First-principles data

r2SCAN+rVV10 predicts that WF6 adsorbed on pristine Ru(0001) (1.01 nm² surface unit cell) has a shortest distance from the molecule's W to the surface's Ru of 2.42 Å, a shortest distance from the molecule's F to the surface's Ru of 2.06 Å, an elongation of the molecule's most stretched W-F bond on adsorption of 16 % and a net Bader charge of the adsorbed molecule of -1.10 e.